Computed values

Q: What does PBEsol on HSE06 geometries give for Sc in an interstitial position (Sc_i) in diamond cubic Si [Fd-3m] (charge +2, spin 1/2, about C3v symmetry, nucleus: Si with 4 Si at 2.35 to 2.36 Å, 4.55 Å from the atom with the most spin, mean of 3 alike) (remark: rough, as it's sensitive to the k-mesh; the isotropic part lacks core polarization)?
A: The ²⁹Si a_iso is -11.8 MHz and the anisotropic ²⁹Si hyperfine constant b (A∥ = a + 2b) is -0.18 MHz.